a mean-field microkinetic model on rev-vdW-DF2 (worse than guessing on published processes) predicts that thermal ALD of Ir on Ir(111) from Ir(EtCp)(cod), then CH3CH2I, then H2 (doses: 10 Pa for 2 s then 100 Pa for 10 s then 100 Pa for 10 s, with 5 s purges, cod: 1,5-cyclooctadiene) (remark: this model missed its lab check; the model has no sink for the precursor's carbon, so any that stays limits growth; no growth of Ir; that may be false, as this functional puts deposition too far uphill; not yet steady) has a net Ir gain per ALD cycle at a substrate temperature of 100 °C of 0.00 atoms/nm².